First-principles data

A (110) slab of CaBiO2I (space group Cmcm) (20.9 Å film) was studied in HSE12, where its ionization potential equals 6.22 eV.
Within DFT-r2SCAN, N substituting for S (site 1 of 8) in Hf2ZrNbS8 (space group P3m1) (1 in 24) is found to have a DOS within ~0.4 eV of EF of 0.297 states/eV per atom.
Within DFT-HSE06, a (010) slab of ZrSb (space group Cmcm) (10.4 Å film) is found to have a DOS within ~0.2 eV of EF of 0.495 states/eV per atom.
Within DFT-HSE06, a (110) slab of Hf2Nb2CN3 (space group P2/m) (8.0 Å film) (remark: doubtful: it includes the strain energy of another functional's geometry) is found to have a surface energy per unit area of 2.11 J m⁻².
Within BLYP, Pt8Al21 (space group I4_1/a) is found to have a DOS within ~0.4 eV of EF of 0.212 states/eV per atom.
Neutral V_Ti (site 1 of 2) in Ti4SnBiN2 (space group P-6m2) (32-atom cell, from the pure elements) was studied in DFT-r2SCAN (remark: doubtful), where its E_form equals 1.68 eV.
A vanadium dopant on a molybdenum site (site 3 of 5) in W3Mo5 (space group Pmm2) (1 in 20) was studied in DFT-HSE06, where its substitution energy E_sub equals -0.58 eV.
tetradymite-type Sb2SeTe2 was studied in mBEEF, where its computed gap between the highest occupied and lowest unoccupied levels equals 0.141 eV.
Within PET-OMAD-S (machine-learned potential), Zr6SiGe5 (space group C2) is found to have a G_Hill of 72.70 GPa, a polycrystalline Young's modulus (Hill) of 182.8 GPa, a maximum zone-centre vibrational frequency of the computational cell of 337.6 cm-1, an alloy formation enthalpy from the Cmcm parent compounds ZrSi and ZrGe of 3.512 meV/atom, a Poisson's ratio (Voigt–Reuss–Hill average) of 0.258 and an isotropic aggregate VP of 5.577 km/s.
Within DFT-PBEsol, a (001) thin film of Cr3Co (about 8 Å thick ({110} on the underlying cubic axes)) (remark: doubtful) is found to have a computed energy gap of 0.00 eV.
Cr_Ti in CdI2-type TiTe2 (1 in 9) was studied in vdW-DF-cx (remark: doubtful: it includes the strain energy of another functional's geometry), where its substitution energy E_sub equals 1.88 eV.
A (11-20) slab of TiCuAl (space group P-6m2) (6.3 Å film) was studied in HSEsol (remark: doubtful: it includes the strain energy of another functional's geometry), where its surface energy per unit area equals 2.09 J m⁻².